Within DFT-r2SCAN, MgMn2Hg2Te5 (space group Imm2) (remark: not the ground state; without LO-TO splitting) is found to have a maximum zone-center phonon frequency (no LO-TO splitting) of 268 cm^-1.
B11 TiAu (space group P4/nmm) (+3.38% shear strain between [110] and [001]) was studied in vdW-DF3-opt2 (remark: without LO-TO splitting), where its maximum zone-center phonon frequency (no LO-TO splitting) equals 289 cm^-1.
Within DFT-HSE06, HfNiCuIn (space group F-43m) (-3% biaxial strain in the (001) plane) (remark: without LO-TO splitting) is found to have a maximum zone-center phonon frequency (no LO-TO splitting) of 191 cm^-1.
NbPt2 (space group Immm) (+3% uniaxial strain along [010]) was studied in optB88-vdW (remark: without LO-TO splitting), where its maximum zone-center phonon frequency (no LO-TO splitting) equals 177 cm^-1.
Within DFT-PBEsol, MgLiCuSnS4 (space group I-4) (+2% biaxial strain in the (001) plane) (remark: without LO-TO splitting) is found to have a maximum zone-center phonon frequency (no LO-TO splitting) of 380 cm^-1.
Zn2BiSbO6 (space group R-3) was studied in DFT-PBEsol (remark: without LO-TO splitting), where its maximum zone-center phonon frequency (no LO-TO splitting) equals 633 cm^-1.
Within GFN1-xTB (tight binding), B4N3P (space group Cm) (remark: without LO-TO splitting) is found to have a maximum zone-center phonon frequency (no LO-TO splitting) of 1042 cm^-1.
Within DFT-PBEsol, NaCaLuH6 (space group P-6) (at 10 GPa) (remark: without LO-TO splitting) is found to have a maximum zone-center phonon frequency (no LO-TO splitting) of 1376 cm^-1.